Computed values

binary-encounter-Bethe (BEB) theory on G0W0 levels//ωB97X-D3(BJ) predicts that gaseous SeO2F (name: fluorodioxoselenium) (remark: not checked against measurements) has an electron-impact TICS at 15 eV of 0.326 Å², an electron-impact TICS at 20 eV of 1.55 Å², an electron-impact TICS at 30 eV of 3.80 Å², an electron-impact TICS at 50 eV of 6.12 Å², an electron-impact TICS at 70 eV of 6.98 Å² and an electron-impact TICS at 100 eV of 7.25 Å². binary-encounter-Bethe (BEB) theory on G0W0 levels//ωB97X-D3(BJ) predicts that gaseous SiHF2Cl (name: chlorodifluorosilane) (remark: not checked against measurements) has an electron-impact TICS at 15 eV of 0.359 Å², an electron-impact TICS at 20 eV of 1.79 Å², an electron-impact TICS at 30 eV of 4.45 Å², an electron-impact TICS at 50 eV of 6.99 Å², an electron-impact TICS at 70 eV of 7.80 Å² and an electron-impact TICS at 100 eV of 7.93 Å². binary-encounter-Bethe (BEB) theory on G0W0 levels//ωB97X-D3(BJ) predicts that gaseous AlH(OH)2 (name: hydridodihydroxoaluminium) (remark: not checked against measurements) has an electron-impact TICS at 15 eV of 0.721 Å², an electron-impact TICS at 20 eV of 2.24 Å², an electron-impact TICS at 30 eV of 4.46 Å², an electron-impact TICS at 50 eV of 6.44 Å², an electron-impact TICS at 70 eV of 6.98 Å² and an electron-impact TICS at 100 eV of 6.96 Å².